* Sc5Ga2Sn in Fmmm, neutral Sn vacancy, 32-atom cell, from the pure elements: DFT-r2SCAN E_form 3.86 eV
* Ta5B2P in Fmmm, Hf substituting for Ta (4-fold site), 1 in 20: DFT-PBEsol density of states within about 0.4 eV of the Fermi energy 0.222 states/eV per atom
* Sc2V2Ge2N in I4/mmm, neutral Sc vacancy, 35-atom cell: DFT-r2SCAN maximum host-atom displacement 0.088 Å
* Co₂Ni₂InSnSb₂ in Pmm2, orthorhombic: DFT-r2SCAN formation energy from the elements -0.05 eV/atom
* (010)-oriented SnSi₃C surface in Imm2, orthorhombic, 5.6 Å film: DFT-HSE06 WF 4.54 eV
* RbCaCl3 in P4/mbm, (101) surface, 8.7 Å film: DFT-r2SCAN valence band maximum below the vacuum level 7.32 eV
* ZnIn₃AsSe₄ in P1, triclinic, point defect Cd(In) (site 2 of 3), 1 in 12: SevenNet-0 (machine-learned potential) substitution energy E_sub 0.20 eV
* Rh6B2Sn3Bi2 in P-62m, neutral B vacancy (site 2 of 2), 26-atom cell: DFT-PBEsol density of states within about 0.4 eV of the Fermi energy 0.418 states/eV per atom